First-principles data

When Zr₈CuAg₃ [P4/mmm] is calculated with r2SCAN meta-GGA, the closest Zr–Cu contact distance is 2.85 Å and the closest Zr–Ag contact distance is 3.02 Å.
We ran r2SCAN+U on Ce2O3 [P-3m1] and found that its closest Ce–O contact distance is 2.33 Å.
When BaMg₂InSn [P4/nmm] is calculated with r2SCAN meta-GGA, the closest Mg–Sn contact distance is 2.86 Å, the closest Mg–In contact distance is 2.97 Å and the closest Ba–Sn contact distance is 3.68 Å.
We ran r2SCAN+rVV10 on MgZnBr4 [C2/m] and found that its closest Zn–Br contact distance is 2.62 Å and its closest Mg–Br contact distance is 2.66 Å.
When C8H6N2O5W [P-1] is calculated with r2SCAN+rVV10, the closest N–H contact distance is 1.01 Å, the closest C–H contact distance is 1.09 Å, the closest C–O contact distance is 1.15 Å, the closest C–N contact distance is 1.33 Å and the closest W–C contact distance is 2.00 Å.
We ran r2SCAN meta-GGA on K₂Zn₅As₄ [Cmcm] and found that its closest Zn–As contact distance is 2.45 Å and its closest K–As contact distance is 3.36 Å.
We ran r2SCAN meta-GGA on VNi₅Pt₆ [Cmmm] and found that its closest Ni–Pt contact distance is 2.59 Å and its closest V–Pt contact distance is 2.60 Å.
We ran r2SCAN+U+rVV10 on ordered Rb₀.₅Na₀.₅NiCl₄ [R-3] and found that its closest Ni–Cl contact distance is 2.15 Å, its closest Na–Cl contact distance is 2.78 Å and its closest Rb–Cl contact distance is 3.50 Å.
When CuCrSnTe₄ [Imma] is calculated with r2SCAN+rVV10, the closest Cu–Te contact distance is 2.57 Å, the closest Cr–Te contact distance is 2.74 Å and the closest Sn–Te contact distance is 2.92 Å.
When CeRhSn [P-62m] is calculated with r2SCAN meta-GGA, the closest Rh–Sn contact distance is 2.77 Å and the closest Ce–Rh contact distance is 3.04 Å.
When BaPt₆Ga₁₂ [R-3m] is calculated with r2SCAN meta-GGA, the closest Pt–Ga contact distance is 2.52 Å and the closest Ba–Ga contact distance is 3.32 Å.
We ran r2SCAN+rVV10 on KCaAlTe₃ [Cmcm] and found that its closest Al–Te contact distance is 2.58 Å, its closest Ca–Te contact distance is 3.15 Å and its closest K–Te contact distance is 3.57 Å.
We ran r2SCAN meta-GGA on Sc₅Pd₂Au [I4/mcm] and found that its closest Sc–Pd contact distance is 2.77 Å and its closest Sc–Au contact distance is 3.00 Å.
When C₄H₇NO₆ [P2₁/c] is calculated with r2SCAN+rVV10, the closest H–O contact distance is 1.02 Å, the closest H–N contact distance is 1.03 Å, the closest C–H contact distance is 1.09 Å and the closest C–O contact distance is 1.22 Å.
We ran r2SCAN+rVV10 on Fr₂NaAcCl₆ [Fm-3m] and found that its closest Na–Cl contact distance is 2.71 Å, its closest Ac–Cl contact distance is 2.84 Å and its closest Fr–Cl contact distance is 3.92 Å.
We ran r2SCAN meta-GGA on Rb2O2 [Immm] and found that its dNN(O–O) is 1.51 Å and its closest Rb–O contact distance is 2.81 Å.
When La₇Sc [Fm-3m] is calculated with r2SCAN meta-GGA, the dNN(La–La) is 3.68 Å and the closest La–Sc contact distance is 3.68 Å.
We ran r2SCAN+rVV10 on Sn(OH)Br [C2/m] and found that its closest O–H contact distance is 0.97 Å, its closest Sn–O contact distance is 2.20 Å and its closest H–Br contact distance is 2.77 Å.
When Y₂Sc₆Zr [P-62m] is calculated with r2SCAN meta-GGA, the closest Sc–Zr contact distance is 3.07 Å and the closest Y–Sc contact distance is 3.21 Å.
We ran r2SCAN meta-GGA on Sc₈Ru₂Ag [Imm2] and found that its closest Sc–Ru contact distance is 2.53 Å and its closest Sc–Ag contact distance is 2.70 Å.
When ordered Ba₀.₁₂₅Sr₀.₈₇₅FeO₃ [Pm-3m] is calculated with r2SCAN+U, the closest Fe–O contact distance is 1.92 Å, the closest Sr–O contact distance is 2.69 Å and the closest Ba–O contact distance is 2.78 Å.
When ZnAl₈ [I4/mmm] is calculated with r2SCAN meta-GGA, the dNN(Al–Al) is 2.80 Å and the closest Zn–Al contact distance is 2.81 Å.
We ran r2SCAN+rVV10 on Sr3Sc2Bi4 [C2/m] and found that its closest Sc–Bi contact distance is 2.79 Å and its closest Sr–Bi contact distance is 3.33 Å.
We ran r2SCAN meta-GGA on Pd₁₂PtAg₃ [P4/mmm] and found that its dNN(Pd–Pd) is 2.76 Å, its closest Pd–Pt contact distance is 2.76 Å and its closest Pd–Ag contact distance is 2.79 Å.